Simulation summary

formula	symmetry	system	theory	ionisation energy [eV]
monoclinic TiGe2O6(110)	C2/c, #15	-	GGA-PBEsol	7.60
AlSi4C4N	Pmn21	(010) surface	r²SCAN	4.36
monoclinic lanthanum niobate (LaNbO4)	P21/c, #14	(010) face	r2SCAN+rVV10	6.75
rhombohedral Sn2SrAs2(0001)	R-3m, #166	-	r²SCAN	3.95
orthorhombic ZnMg3N2F2(100)	Imm2, #44	-	r2SCAN+rVV10	4.38
orthorhombic Al2TeO6(101)	Pnma, #62	-	r²SCAN	8.03
monoclinic V16MnZn7O48(001)	C2/m, #12	-	r²SCAN	6.13
orthorhombic TiSc2O5(101)	Pnma, #62	-	r²SCAN	6.49